A neutral In interstitial in InAl4 (I4/mmm) (25-atom cell) was studied in DFT (PBE), where its largest shift of a host atom equals 1.117 Å.

Within DFT (PBEsol), neutral H at an interstitial site in alpha-lead(IV) oxide (supercell of 24 atoms) is found to have a largest shift of a host atom of 0.215 Å.

Within DFT (PBE), a neutral O self-interstitial in barium zirconium titanium oxide Ba2ZrTiO6 (No. 225) (supercell of 30 atoms) is found to have a largest shift of a host atom of 0.809 Å.

A neutral N self-interstitial in Ga2NP (No. 156) (supercell of 36 atoms) was studied in DFT (PBEsol), where its largest shift of a host atom equals 0.711 Å.

Within DFT (PBEsol), neutral C at an interstitial site in B2 MgTl (No. 221) (supercell of 32 atoms) is found to have a largest shift of a host atom of 0.541 Å.

Within r2SCAN meta-GGA, a neutral H interstitial in HfWCN (P3m1) (36-atom cell) is found to have a largest shift of a host atom of 0.060 Å.

A neutral Te self-interstitial in Zn3SSeTe (No. 156) (supercell of 36 atoms) was studied in DFT (PBE), where its largest shift of a host atom equals 1.629 Å.

Within DFT (PBE), neutral Li at an interstitial site in tantalum niobium oxide TaNbO5 (No. 6) (supercell of 28 atoms) is found to have a largest shift of a host atom of 0.123 Å.

Within DFT (PBE), a neutral N interstitial in theta-Al2Cu (I4/mcm) (24-atom cell) is found to have a largest shift of a host atom of 0.140 Å.

Neutral H at an interstitial site in gray arsenic (supercell of 32 atoms) was studied in PBE+D3(BJ), where its largest shift of a host atom equals 0.413 Å.

Within DFT (PBE), a neutral Li self-interstitial in lithium carbide LiC (No. 71) (64-atom supercell at -1% (001) epitaxial strain) is found to have a largest shift of a host atom of 0.202 Å.

Neutral Cu at an interstitial site in tetragonal tungstic oxide (No. 129) (supercell of 32 atoms) was studied in r2SCAN meta-GGA, where its largest shift of a host atom equals 0.067 Å.

Within r2SCAN meta-GGA, neutral H at an interstitial site in InAl2As2Sb (No. 44) (supercell of 30 atoms) is found to have a largest shift of a host atom of 0.462 Å.

Within DFT (PBEsol), a neutral N self-interstitial in w-boron nitride (supercell of 36 atoms) is found to have a largest shift of a host atom of 0.612 Å.

Within rVV10, neutral O at an interstitial site in PbCdSSe (No. 160) (supercell of 28 atoms) is found to have a largest shift of a host atom of 0.647 Å.

Within DFT (PBE), a neutral Zn self-interstitial in ordered ZnS0.5Se0.5 (No. 160) (supercell of 28 atoms) is found to have a largest shift of a host atom of 0.161 Å.

Within DFT (PBE), a neutral O interstitial in BaSrTi2O6 (Amm2) (30-atom cell) is found to have a largest shift of a host atom of 0.956 Å.

Within DFT (PBEsol), neutral H at an interstitial site in iron (Fe) (No. 225) (supercell of 27 atoms) is found to have a largest shift of a host atom of 0.045 Å.

Within DFT (PBE), a neutral Se self-interstitial in ordered SnS1.5Se0.5 (No. 46) (supercell of 24 atoms) is found to have a largest shift of a host atom of 1.370 Å.

A neutral Ag self-interstitial in AgSbBr4 (No. 10) (supercell of 24 atoms) was studied in PBE+D3(BJ), where its largest shift of a host atom equals 0.194 Å.

Within DFT (PBE), a neutral O vacancy (next to 2 Nb) in ZrNbO4 (P-4m2) (24-atom cell) is found to have a largest shift of a host atom of 0.453 Å.

Neutral Li at an interstitial site in antiperovskite Na3OCl (supercell of 40 atoms) was studied in r2SCAN meta-GGA, where its largest shift of a host atom equals 0.477 Å.

A neutral Li interstitial in YNbO4 (P2/c) (24-atom cell) was studied in DFT (PBEsol), where its largest shift of a host atom equals 0.083 Å.

Within r2SCAN meta-GGA, a neutral Si self-interstitial in EuGe2-type barium disilicide (supercell of 54 atoms) is found to have a largest shift of a host atom of 0.694 Å.

Within r2SCAN+D3(BJ), a neutral Se self-interstitial in Bi3Sb3Se4Te5 (No. 1) (supercell of 30 atoms) is found to have a largest shift of a host atom of 1.240 Å.

A neutral Sb interstitial in ScSb3Se4Te2 (Cm) (30-atom cell) was studied in PBE+D3(BJ), where its largest shift of a host atom equals 0.363 Å.

Neutral H at an interstitial site in Rh-Al compound RhAl3 (No. 221) (supercell of 32 atoms) was studied in DFT (PBEsol), where its largest shift of a host atom equals 0.046 Å.

Within DFT (PBE), neutral O at an interstitial site in beta-silicon nitride (supercell of 28 atoms) is found to have a largest shift of a host atom of 0.174 Å.

Within r2SCAN meta-GGA, a neutral N interstitial in TiW (P21/m) (32-atom cell) is found to have a largest shift of a host atom of 0.294 Å.

Neutral Li at an interstitial site in ordered Sn0.0625Ge0.0625Si0.875 (No. 111) (supercell of 32 atoms) was studied in DFT (PBEsol), where its largest shift of a host atom equals 0.072 Å.

Within r2SCAN+D3(BJ), a neutral B interstitial in Ta2Se (P4/nmm) (24-atom cell) is found to have a largest shift of a host atom of 0.358 Å.

A neutral H interstitial in CrB (Cmcm) (24-atom cell) was studied in r2SCAN meta-GGA, where its largest shift of a host atom equals 0.079 Å.